* Ru2HfB2 [I4/mmm, no. 139], P = 8 GPa: WC average DOS within approximately ±0.2 eV of the Fermi level 0.590 states/eV per atom
* HgCdSTe [Pmm2, no. 25]: Stillinger-Weber (force field) bulk modulus K 49 GPa
* AlTlCu2Se3S [P1, no. 1]: r2SCAN meta-GGA theoretical density 5.735 g/cm3, average nearest-neighbor distance ⟨dNN⟩ 2.371 Å, a-axis length 5.663 Å, lattice constant b 5.663 Å, cell parameter along the c axis 6.915 Å, mean separation ⟨d⟩ between selenium and its 4 closest neighbors 2.492 Å
* V3GeS8 [Immm, no. 71]: HSE06 hybrid DFT (remark: doubtful: the cell and its end members may not have kept one structure) energy relative to the composition-weighted average of VS2 and GeS2 in their P42/mnm forms -118.8 meV/atom
* IrCrTe [Cmcm, no. 63]: rVV10 bulk modulus K 57 GPa
* Al2AuLiS4 [I-4, no. 82]: r2SCAN+D3(BJ) V/N 19.9 Å^3/atom
* BeCa3N2O [P4/mmm, no. 123]: MACE-MPA-0 (machine-learned potential) V/N 14.6 Å^3/atom
* ZnTa4C2P [P-6m2, no. 187]: HSEsol V/N 13.6 Å^3/atom
* vanadium diselenide [R-3m, no. 166], at the lattice parameters of TaSe2: rVV10 total magnetic moment per atom 0.34 μB/atom
* AuCu2SbSe4 [I-42m, no. 121]: DFT (PBEsol) average DOS within approximately ±0.4 eV of the Fermi level 0.395 states/eV per atom, isotropic shear modulus μ (Hill approximation) 17.07 GPa, aggregate Young's modulus Y (VRH) 47.26 GPa, elastic tensor component C11 82.30 GPa, elastic tensor component C12 62.28 GPa, elastic tensor component C13 60.35 GPa
* ZnCdMgSe3 [Imm2, no. 44]: r2SCAN meta-GGA lowest zone-center optical phonon frequency (negative if imaginary) 47.48 1/cm, directionally averaged lattice thermal conductivity κL at 300 K 7.125 W/mK, Tr(κL)/3 at 300 K with zero isotopic mass variance 7.372 W/mK
* Ru3Ag2Co3 [P3m1, no. 156]: r2SCAN meta-GGA (remark: not the ground state) average DOS within approximately ±0.2 eV of the Fermi level 0.815 states/eV per atom, spin polarization near the Fermi level -0.23 %, maximum local spin moment 2.099 μB
* InCdRh2 [P4/mmm, no. 123]: optB88-vdW V/N 16.8 Å^3/atom
* GaPd2Mg [P4/mmm, no. 123]: SevenNet-l3i5 (machine-learned potential) V/N 15.5 Å^3/atom
* BaTiP2 [R-3m], on the lattice of BaZrP2: PET-OMat-S (machine-learned potential) (remark: without LO-TO splitting) ω_max(Γ) 262 1/cm
* 2H-tungsten ditelluride [P63/mmc, no. 194], uniaxial strain ∥ [0001]: -0.8%: DFT-LDA E_strained − E_unstrained 0.257 meV/atom, uniaxial stress (tension positive) -0.423 GPa